- InGaAl2P3As [Ima2]: PET-OMAD-S (machine-learned potential) energy of mixing ΔE_mix (reference states: Ga2Al2P3As and In2Al2P3As, both in space group Amm2) 6.255 meV per atom
- InGa3Al4P6As2 [Cm]: HSE06 hybrid DFT (remark: doubtful: it includes the strain energy of another functional's geometry) energy of mixing ΔE_mix (reference states: Ga2Al2P3As and In2Al2P3As, both in space group Amm2) 8.176 meV per atom